MACE-MPA-0 (machine-learned potential) gives Hf4VCrN4 in Cm a mean atomic volume of 12.6 Å3/atom.